Computed values

A (010)-oriented film of Ca2SnGe (thickness t ≈ 9 Å (ordered-cell indices), Sr substitution at the outermost Ca sites) was studied in PBEsol, where its average distance from each atom to its closest neighbor equals 2.885 Å, its vertical distance between the top and bottom atoms equals 7.807 Å and its distance from a substituted site to the nearest host atom in the film equals 3.046 Å.

Substitutional Zr on the Hf site (site 4 of 5) in trigonal Hf5S6Se4 in P3m1 (1/15 substitution) was studied in PBE+D3(BJ), where its substitution energy E_sub equals 0.03 eV.

Within HSE06@PBE, rhombohedral K2ClBr(10-10) surface in R-3m (5.1 Å thick layer) is found to have a calculated VBM–CBM gap of 4.98 eV.

Substitutional Ga on the Ge site in tetragonal GeSiO4 in P-421m (1/4 substitution) was studied in PET-MAD-S 1.6 (machine-learned potential), where its substitution energy E_sub equals 1.36 eV.

A neutral vacant N site (site 4 of 4) in monoclinic Mg2GeSiN4 in Pc (32-site supercell, all Δμ = 0 relative to the elemental phases) was studied in PBE (remark: doubtful: it includes the strain energy of another functional's geometry), where its defect formation energy equals 3.85 eV.

Ge5C in P-62m was studied in r2SCAN, where its electronic DOS in a window of about ±0.4 eV centered on the Fermi energy equals 0.044 states/eV per atom.

A neutral In antisite on the Te site (next to 3 Ga) in trigonal InGa3Te2Se2 in P3m1 (32-site supercell, all Δμ = 0 relative to the elemental phases) was studied in RPBE+D3 (remark: doubtful: it includes the strain energy of another functional's geometry), where its defect formation energy equals 1.83 eV.

rhombohedral Hf2ZnHgO6 in R3 was studied in PBE, where its mean atomic volume equals 12.9 Å³/atom.

orthorhombic MnFeNi2 in Pmmm was studied in MACE-MPA-0 (machine-learned potential) (remark: doubtful: it relaxed to a cell whose proportions differ from the given one's by over 8%), where its G_Hill equals 88.98 GPa, its Hill Young's modulus EH equals 223.6 GPa, its Poisson's ratio (Voigt–Reuss–Hill average) equals 0.257, its polycrystalline P-wave velocity equals 5.763 km/s, its transverse elastic wave velocity in the polycrystal equals 3.297 km/s and its θD from the mean sound velocity equals 482.2 K.

Within PBEsol, neutral interstitial Pt in orthorhombic Pt10Tl2AsP in Pmmm (28-site supercell, all Δμ = 0 relative to the elemental phases) is found to have a defect formation energy of 2.64 eV.

simple cubic Ge(111) surface in Pm-3m (9.2 Å thick layer) was studied in WC, where its electronic DOS in a window of about ±0.2 eV centered on the Fermi energy equals 0.693 states/eV per atom.

Substitutional B on the N site (site 2 of 2) in δ-MoN in P63mc (4.17% B-doped) was studied in PBEsol, where its a equals 5.688 Å, its unit-cell parameter c equals 5.638 Å, its average distance from the impurity site to the 6 nearest atoms equals 2.177 Å and its relative variation of the volume per atom equals 0.361 %.

monoclinic GaIn2P2As in Cm was studied in MACE-MPA-0 (machine-learned potential), where its K0 equals 64 GPa.

The (001) surface of baddeleyite (ZrO2) (7.8 Å thick layer) was studied in HSE06@PBE, where its CBM depth below vacuum equals 2.55 eV. In experiments on ZrO2 (phase not stated), the electron affinity is 2.4 eV.

Within PBE, a neutral vacant Mg site in orthorhombic CaMgAsBr in Pmm2 (periodic cell with 32 atoms) is found to have a calculated widest gap in the density of states around EF of 0.651 eV and a calculated HOMO-LUMO energy gap ΔEHL of 0.236 eV.

Within PBEsol, monoclinic Co4SiGe(010) surface in P21/m (7.4 Å thick layer) is found to have a net magnetic moment μ of 0.55 μB/atom.

Within PET-MAD-S 1.6 (machine-learned potential), a neutral vacant S site (next to 3 Sn) in rhombohedral ZrSn3S8 in R-3m (24-site supercell, all Δμ = 0 relative to the elemental phases) is found to have a defect formation energy of 1.73 eV.

trigonal TiWN in P3m1 was studied in SevenNet-0 (machine-learned potential), where its elastic tensor component C44 equals 96.67 GPa.

Within PBEsol, substitutional Ge on the As site in tetragonal Sr4As2O in I4/mmm (1/10 substitution) is found to have a substitution energy E_sub of 2.15 eV.

Within PBEsol, the (11-20) surface of TiNbCN in R3m (9.2 Å film) is found to have a WF of 3.63 eV.

Within MACE-MPA-0 (machine-learned potential), rhombohedral ScZnAlO4(11-20) surface in R3m (6.4 Å thick layer) is found to have a surface energy σ of 1.06 J/m2.

WTeO6 in R-3 (under +1% of biaxial strain in the (0001) plane (on the ordered crystal's own axes)) was studied in PBE, where its a equals 5.223 Å and its unit-cell parameter c equals 13.19 Å.

Within PBE, Cs4BiNbBr9Cl3 in Cm is found to have a ΔEf of -1.46 eV per atom.

A neutral vacant O site in cubic Co3O4 in Fd-3m (periodic cell with 28 atoms) was studied in AM05, where its calculated HOMO-LUMO energy gap ΔEHL equals 0.000 eV.

Substitutional Fe on the Mo site in 2H-MoTe2 in P63/mmc (1/8 substitution) was studied in rVV10, where its substitution energy E_sub equals 1.42 eV.

An ultrathin sheet of rhombohedral GeBi2Se2Te2 in R3m (layer number N = 1) was studied in HSEsol (remark: doubtful), where its CBM depth below vacuum equals 4.23 eV.

Within MS2, the (001) surface of tetragonal BaO2 in I4/mmm (10.4 Å film) is found to have an ionization potential (IP) of 4.56 eV.

The (001) surface of Co in Fm-3m (6.9 Å film) was studied in PBEsol, where its average distance from each atom to its closest neighbor equals 2.405 Å, its film thickness t from the outermost nuclear positions equals 5.101 Å and its shortest interatomic distance equals 2.405 Å.

Within PBE0@PBE, tetragonal SnSi2Ge3(100) surface in I-4m2 (H-terminated 6.1 Å slab) is found to have a calculated VBM–CBM gap of 2.38 eV.

Within AM05, a neutral K interstitial in K3BaSe2Cl in P4/mmm (28-atom cell) (remark: doubtful: the moment doesn't fit the electron count, so bands are partly filled on this k-mesh) is found to have a net magnetic moment of the simulation cell (spin only) of 0.750 μ_B and a largest local magnetic moment (spin contribution) of 0.010 μ_B.

monoclinic CdHg4STe4 in Cm was studied in Stillinger-Weber (force field), where its G_Hill equals 16.11 GPa, its Hill Young's modulus EH equals 43.33 GPa, its highest phonon frequency at q = 0 for the cell used in the calculation equals 325.2 cm-1, its mixing energy relative to Hg5STe4 and Cd5STe4 in the Imm2 structure equals 4.578 meV/atom, its Poisson's ratio (Voigt–Reuss–Hill average) equals 0.345 and its polycrystalline P-wave velocity equals 2.992 km/s.

orthorhombic In2Al3Sb5 in Imm2 was studied in PET-MAD-S 1.6 (machine-learned potential), where its ΔEf equals -0.25 eV per atom.